Calculated properties

Calculations on La4IrGa3 (Pmm2) with DFT-r2SCAN yield a states at Fermi level with spin-orbit coupling of 0.94 per eV per atom.
Calculations on RuSn6Bi2 (P-62m) with r2SCAN+rVV10 yield a states at Fermi level with spin-orbit coupling of 0.50 per eV per atom.